Computed values

We ran PET-OMat-S (machine-learned potential) on the (0 0 1) surface of galena (lead sulphide) (slab thickness = 8.9 Å) and found that its γ_surf is 0.2 J/m^2.
When the (110) surface of MoN (I4/mmm) (6.0 Å film) is calculated with GGA-PBEsol, the γ_surf is 2.0 J/m^2.
We ran r²SCAN on the VNiSi(1 1 0) surface (F-43m) (slab thickness = 7.8 Å) (remark: doubtful: it includes the strain energy of another functional's geometry) and found that its γ_surf is 2.1 J/m^2.
When the ordered Sn₀.₅Si₀.₅O₂(1 1 0) surface (I4₁/amd) (slab thickness = 9.3 Å) is calculated with rigid-ion Morse (force field), the γ_surf is 2.1 J/m^2.
We ran PET-OMat-S (machine-learned potential) on the In₃AsSb₂(1 0 0) surface (Imm2) (slab thickness = 9.2 Å) and found that its γ_surf is 0.4 J/m^2.
We ran LDA on the Sn₂Si₃C₂Ge₃(11-20) surface (R3m) (slab thickness = 3.7 Å) and found that its γ_surf is 0.6 J/m^2.
When the indium(I) iodide(0 0 1) surface (Cmcm) (slab thickness = 11.7 Å) is calculated with revTPSS (remark: doubtful: it includes the strain energy of another functional's geometry), the γ_surf is 0.1 J/m^2.
We ran PET-MAD-S 1.6 (machine-learned potential) on the (010) surface of Ca2WN2 (C2/m) (7.8 Å film) and found that its γ_surf is 1.0 J/m^2.